Within WC, a (001) film of Fe4Al3 (about 10 Å thick ({100} on the underlying cubic axes), with Si for the outermost Al) is found to have a density of states within about 0.2 eV of the Fermi energy of 0.581 states/eV per atom, a spin polarization near EF of -22.46 % and a largest atomic spin magnetic moment of 2.061 μB.
Within PET-OMat-S (machine-learned potential), a Nb atom occupying a Ta lattice site (NbTa) (site 1 of 2) in hafnium tantalum carbide HfTa3C4 in I4/mmm (1 in 12) is found to have a substitutional energy of 0.23 eV.
A Pb atom occupying a Eu lattice site (PbEu) in potassium europium palladium oxide KEuPdO3 in C2/m (1 in 6) was studied in DFT (r2SCAN), where its substitutional energy equals 5.63 eV.
Within DFT-PBEsol, a neutral Cs vacancy (VCs) in cesium bismuth chloride Cs2BiCl5 in I4mm (32-atom cell, from the pure elements) is found to have an E_form of 4.93 eV.
SnPb5S3Se3 in Cm was studied in WC, where its calculated band gap equals 0.21 eV.
A Cd atom occupying an Al lattice site (Cd_Al) in actinium vanadium aluminum oxide Ac2VAlO6 in Fm-3m (1 in 4) was studied in DFT (r2SCAN), where its cell length a equals 7.921 angstrom, its mean dopant–neighbour distance over the 6 closest atoms equals 2.130 angstrom and its volumetric strain based on volume per atom equals 3.675 %.
Within HISS, a (100)-oriented surface of CdHgSSe in Pmn21 (8.5 Å film) is found to have an IP of 6.62 eV.
Within HSE12s, a (10-10)-oriented surface of intermetallic La3Ir2PtSn3 in P-62m (6.5 Å film) is found to have a calculated band gap of 0.00 eV.
Within HISS, a (100)-oriented surface of UAsS in P4/nmm (7.6 Å film) is found to have a total magnetic moment per atom of 0.80 μ_B/atom.
Within DFT (r2SCAN), intermetallic ZrPtGa2 in Pnma is found to have a density of states within about 0.4 eV of the Fermi energy of 0.227 states/eV per atom.
Within DFT (r2SCAN), a sheet of ordered InSe0.5S0.5 is found to have an effective mass of electrons of 0.23 m₀.
A sheet of tantalum molybdenum sulfide TaMo4S10 in Cm (1 layer) was studied in rVV10, where its electron work function equals 5.94 eV.
Hf4VS8Se2 in Cm was studied in r²SCAN+D3(BJ), where its total magnetic moment per atom equals 0.07 μ_B/atom.
Within PET-MAD-S 1.6 (machine-learned potential), Mg2Cd2HgTe5 in Imm2 is found to have a VRH shear modulus G of 11.48 GPa, a Young's modulus E in the Hill approximation of 31.24 GPa, a Poisson's ratio (Hill) of 0.360, a vL (polycrystal) of 3.141 km/s, a polycrystalline shear wave velocity of 1.467 km/s and a Debye temperature ΘD from the average sound velocity of 150.9 K.
Sr2Cu6As5 in I4/mmm was studied in OFR2, where its density of states within about 0.4 eV of the Fermi energy equals 0.302 states/eV per atom.
KAlSeTe in I212121 was studied in hybrid DFT (HSE06), where its crystallographic density Dx equals 3.429 g/cc, its mean NN distance equals 2.689 angstrom, its cell length a equals 7.284 angstrom, its b equals 7.611 angstrom, its lattice parameter c equals 9.528 angstrom and its average distance between Se and its 2 nearest neighbours equals 2.401 angstrom.
Within GFN1-xTB (tight binding), Al2Ga2NPAs2 in C2 is found to have a K0 of 70 GPa.
A Mn atom occupying a Fe lattice site (MnFe) in potassium lanthanum iron oxide KLaFe2O6 in P4/mmm (1 in 8) was studied in hybrid DFT (HSE06), where its density of states within about 0.4 eV of the Fermi energy equals 0.072 states/eV per atom, its spin polarization near EF equals 97.11 %, its cell spin magnetic moment equals 31 μB and its largest atomic spin magnetic moment equals 3.806 μB.
Within DFT (r2SCAN), a Se atom occupying a Sb lattice site (SeSb) (site 4 of 7) in indium gallium aluminum antimonide InGa5AlSb7 in Cm (1 in 21) (remark: doubtful) is found to have a substitutional energy of 0.04 eV.
intermetallic Ru5Ni3 in P-6m2 was studied in DFT-PBEsol, where its C33 equals 509.8 GPa, its C44 equals 102.5 GPa, its Poisson's ratio (Hill) equals 0.313, its vL (polycrystal) equals 6.352 km/s, its polycrystalline shear wave velocity equals 3.312 km/s and its Debye temperature ΘD from the average sound velocity equals 476.7 K.
Within hybrid DFT (HSE06), a (110)-oriented surface of intermetallic YScAg4 in P4/mmm (10.1 Å film) is found to have a density of states within about 0.2 eV of the Fermi energy of 0.487 states/eV per atom.
Within r²SCAN+SOC, Si substituting for P in CuPS3 in P42/mnm (1 in 8) (remark: doubtful: it includes the strain energy of another functional's geometry) is found to have a substitutional energy of -1.13 eV.
A neutral Cr vacancy (Vac_Cr) (14-fold site) in intermetallic V4MoCr3 in Pmmm (32-atom cell) was studied in hybrid DFT (HSE06), where its density of states within about 0.4 eV of the Fermi energy equals 0.764 states/eV per atom.
Within PBEsol+DMFT, the niobium carbide Nb3C2 in R-3c is found to have a largest long-lived d-shell local moment in the paramagnetic state of 0.081 μB, a max. instantaneous d moment of 1.680 μB and a QP mass enhancement of 1.081.